{"compound": "TiWCN", "space_group": "No. 143", "system": "P = 10 GPa", "method": "WC", "density of states within about 0.4 eV of the Fermi level [states/eV per atom]": 0.344}
{"compound": "NaNbOH3", "space_group": "No. 2", "system": "P = 6 GPa", "method": "RPBE", "density of states within about 0.4 eV of the Fermi level [states/eV per atom]": 0.230}
{"compound": "Ta4BC", "space_group": "P4/mcc", "method": "DFT (r2SCAN)", "density of states within about 0.4 eV of the Fermi level [states/eV per atom]": 0.404, "energy relative to the I422 order [meV/atom]": -15.47}
{"compound": "Co2Ge", "space_group": "No. 62", "method": "DFT-PBEsol", "density of states within about 0.4 eV of the Fermi level [states/eV per atom]": 1.063, "spin polarisation near the Fermi level [%]": -17.15, "largest spin moment on one atom [μB]": 0.528}
{"compound": "HfMoZrWO8", "space_group": "No. 3", "method": "DFT (r2SCAN)", "density of states within about 0.4 eV of the Fermi level [states/eV per atom]": 0.208, "spin polarisation near the Fermi level [%]": -41.64, "largest spin moment on one atom [μB]": 2.302}
{"compound": "MnPd2", "space_group": "Pnma", "system": "+2% biaxial strain in the (001) plane", "experiment": "unstrained MnPd2 (orthorhombic, Pnma): ordered moment = 4 μB (powder, for Mn, sample with 32 at% Mn, neutron diffraction)", "method": "DFT-PBEsol", "density of states within about 0.4 eV of the Fermi level [states/eV per atom]": 0.520, "largest spin moment on one atom [μB]": 3.782, "energy relative to the unstrained cell [meV/atom]": 10.05, "mean in-plane stress, positive in tension [GPa]": 5.513}
{"compound": "WAl4", "space_group": "No. 8", "system": "uniaxial [001] strain of +1%", "method": "rSCAN", "remark": "doubtful", "density of states within about 0.4 eV of the Fermi level [states/eV per atom]": 0.258}
{"compound": "La4Mn3FeSi4", "space_group": "No. 25", "method": "LAK", "density of states within about 0.4 eV of the Fermi level [states/eV per atom]": 0.788, "spin polarisation near the Fermi level [%]": -35.38, "largest spin moment on one atom [μB]": 3.045}